Calculated properties

Li2MgMnPd4 (R-3m, no. 166) (-3.6% biaxial strain in the (0001) plane) was studied in DFT-PBE, where its density of states within about 0.2 eV of the Fermi level equals 0.236 states/eV per atom, its spin polarisation near the Fermi level equals -3.74 % and its largest spin moment on one atom equals 3.960 μB.
Within PBEsol+SOC, an atomically thin sheet of SnReS4 is found to have a density of states within about 0.2 eV of the Fermi level of 0.174 states/eV per atom.
Within DFT-PBE, δ-TaN (Fm-3m) (remark: doubtful) is found to have a density of states within about 0.2 eV of the Fermi level of 0.383 states/eV per atom.
NaGe2 (P-3m1, no. 164) was studied in PBE+D3(BJ), where its density of states within about 0.2 eV of the Fermi level equals 0.453 states/eV per atom and its mean Fermi velocity equals 5.008 10⁵ m/s.
Within DFT-PBEsol, W2MoC3 (P-6m2, no. 187) (+2% uniaxial strain along [11-20], other dimensions held) is found to have a density of states within about 0.2 eV of the Fermi level of 0.179 states/eV per atom.
V2MoRu (Fm-3m, no. 225) (at 6 GPa) was studied in LDA (VWN)+SOC, where its density of states within about 0.2 eV of the Fermi level equals 0.545 states/eV per atom.
Within DFT-PBEsol, ScTaC2 (R-3m, no. 166) (+1.6% biaxial strain in the (0001) plane) is found to have a density of states within about 0.2 eV of the Fermi level of 0.151 states/eV per atom, a mean Fermi velocity of 5.803 10⁵ m/s, an energy relative to the unstrained cell of 9.687 meV/atom and a mean in-plane stress, positive in tension of 8.211 GPa.
MgAg2Al (Fm-3m, no. 225) (on the lattice of MgAg2Cd) was studied in DFT-PBE, where its density of states within about 0.2 eV of the Fermi level equals 0.234 states/eV per atom, its mean Fermi velocity equals 12.70 10⁵ m/s, its Drude plasma energy (mean over directions) equals 7.254 eV and its resistivity times mean free path, ρλ (mean over directions) equals 12.17 10⁻¹⁶ Ω m².